First-principles data

DFT-PBE gives Ti2Co3Si4 (P-3m1) (with the lattice vectors of Co3V2Si4) a density of states within about 0.2 eV of the Fermi level of 0.671 states/eV per atom.
DFT (LDA) gives YDy (P-6m2) a volume of 29 Å³/atom.
DFT (r2SCAN) predicts that Sn3Cu2Ni6Pd (P-3m1) (pressurized to 1.5 GPa) has a volume of 13 Å³/atom.
DFT-PBE gives Ga2Al2P3As (Cm) a hole mass (harmonic mean over directions) of 0.293 m_e.
DFT-PBEsol predicts that Ge3Sn (Fm-3m) has a volume of 20 Å³/atom.
PBE+SOC predicts that AuCu3-type In3Y (Pm-3m) (remark: doubtful) has a mean Fermi velocity of 6.271 10⁵ m/s.
DFT (LDA) predicts that In3Te2S (I4/mmm) (at 3 GPa) has a density of states within about 0.2 eV of the Fermi level of 0.418 states/eV per atom.
DFT-PBE predicts that a two-dimensional (2D) nanosheet of SnTaSe4 (uniaxial Δa/a0 = -3%, with a the shortest lattice vector) has a work function of 5.2 eV.